{"formula": "amorphous InGaZnO4", "case": "O atom (bonded to 1 In and 2 Zn; to 1 In and 3 Zn without the defect; 3.24 Å from the defect) at an O vacancy (charge +2; the missing O was bonded to 2 Ga and 1 Zn; nearest metals Zn at 1.6 Å, Ga at 2.3 Å, Ga at 2.3 Å, Ga at 2.6 Å and Ga at 3.2 Å)", "xc": "DFT (r2SCAN)", "remark": "not checked against measurements; a learned potential made the glass; without the cell's charged background, about 0.2 eV higher per unit of positive charge; with the core hole its sign may differ", "O 1s BE shift (initial state only) vs. mean O BE of the defect-free film [eV]": -0.36, "initial-state O 1s core-level shift (CLS) from the same atom's binding energy in the pristine structure [eV]": -0.29}
{"formula": "thermal ALD of Rh on Rh(111) from Rh(CH2CHCH2)3, then H2O", "case": "doses: 10 Pa for 2 s then 100 Pa for 10 s, with 5 s purges", "xc": "a mean-field microkinetic model on optB88-vdW//rev-vdW-DF2 (worse than guessing on published processes)", "remark": "this model missed its lab check; the model has no sink for the precursor's carbon, so any that stays limits growth; no sign that the precursor is stable", "ALD process window, max. temperature (50–400 °C scanned) [°C]": 400}